We ran DD-PBE0 on HSE06 geometries on the Be_Ga-Si_Ga associate in beta-Ga2O3 in C2/m, no. 12 (q = +1, S = 1/2, at the Ga site with 4 O neighbors (avg. 1.84 Å) and the Ga site with 4 O neighbors (avg. 1.84 Å), approximately Cs symmetry) and found that its total beryllium spin population is -0.01 electrons, its total gallium spin population is -0.01 electrons, its total oxygen spin population is 1.02 electrons and its total silicon spin population is 0.00 electrons.